Calculated properties

Within HSE, a ZnSb2(100) slab [P21/c] (9.8 Å thick film) is found to have an E_vac − E_VBM of 4.70 eV.
Within GGA-PBEsol, a ScPtPdZn(100) slab [I-4m2] (4.1 Å thick film) is found to have a work function of 3.88 eV.
a hexagonal close-packed barium(10-10) slab (3.8 Å thick film) was studied in HSE03, where its work function equals 2.38 eV. Experimentally, Ba (Im-3m) has a work function of 2.52 eV (approximate, photoelectric threshold).
Zn at the Fe position (Zn_Fe) in L12 Fe3Ga [Pm-3m] (1 out of 24) was studied in PBEsol+DMFT, where its largest screened d-shell local moment in the paramagnetic phase equals 1.712 Bohr magnetons and its largest instantaneous d-shell magnetic moment equals 2.285 Bohr magnetons.
Within r²SCAN, Sb at the Si position (Sb_Si) (site 12 of 14) in GeSi7 [R3m] (1 out of 42) is found to have a cell parameter a of 3.881 Å, a c-axis length of 75.97 Å, a mean distance between the dopant and its 4 nearest neighbours of 2.590 Å and a change in cell volume per atom of 1.042 %.
plutonium oxychloride [P4/nmm] was studied in GGA-PBEsol, where its magnetic moment per atom equals 1.67 μ_B/atom.
Within DFT-LDA, the (110) surface of NiAl5 [P4/mmm] (7.9 Å film) (remark: doubtful: it includes the strain energy of another functional's geometry) is found to have a γ_surf of 1.44 J m-2.
A neutral H interstitial (H_i) in silver bismuth tungstate [I-4] (periodic cell with 24 atoms) was studied in HSE, where its theoretical maximum gap around the Fermi energy equals 2.219 eV, its theoretical HOMO-LUMO energy gap ΔEHL equals 1.529 eV and its total spin moment per cell equals 1 Bohr magnetons.
Within r2SCAN0, Ga at the Al position (Ga_Al) in Zn2AlNO2 [Cmc21] (1 out of 6) is found to have a theoretical maximum gap around the Fermi energy of 4.202 eV and a theoretical HOMO-LUMO energy gap ΔEHL of 4.202 eV.
Within r2SCAN+SOC, a neutral Pd vacancy (next to 2 Au and 10 Pd) in Pd8Au [I4/mmm] (27-atom cell, Au-rich) (remark: doubtful: it includes the strain energy of another functional's geometry) is found to have a formation enthalpy of 1.22 eV.
Within r2SCAN+D3(BJ), Po2Bi2S [R-3m] is found to have an average volume per atom of 32.9 Å³/atom.
A neutral O vacancy (site 3 of 3) in Sr3Mn2O7 [I4/mmm] (48-atom cell) was studied in r2SCAN+rVV10 (remark: not the ground state), where its total spin moment per cell equals 26 Bohr magnetons and its largest local magnetic moment (spin contribution) equals 2.959 Bohr magnetons.